Calculated properties

- PtSe2, sheet, +1.5% biaxial strain in its plane: GFN1-xTB (tight binding) (remark: without LO-TO splitting) maximum zone-center phonon frequency (no LO-TO splitting) 215 cm-1
- ordered W0.5Mo0.5Se2, atomically thin sheet, +1.5% uniaxial strain along the shortest lattice vector: revPBE direction-averaged hole mass m_h (harmonic mean) 0.527 m_0
- GeSSe [P63mc]: PBE+D3(BJ) Hill-averaged shear modulus G_H 21.62 GPa, Young's modulus (Voigt–Reuss–Hill average) 54.70 GPa, c11 124.6 GPa, c12 48.07 GPa, c13 13.36 GPa, c33 34.13 GPa
- ZnMg6S7 [R-3m]: PET-OMat-S+D3(BJ) (machine-learned potential) mean atomic volume 16.9 Å³/atom
- AgCu3NiCo3 [P-6m2]: PET-OMat-S (machine-learned potential) c44 45.26 GPa
- TaTiBa2O6 [P4/mmm], under biaxial strain of +2% in the (001) plane, other dimensions fixed: DFT-PBE calculated electronic band gap 0.00 eV
- Au2Cs2Br3Cl3 [Fmm2]: PET-OMAD-S (machine-learned potential) mean atomic volume 30.9 Å³/atom
- Mg3Cd5O8 [Pm]: SevenNet-0 (machine-learned potential) bulk elastic modulus 98 GPa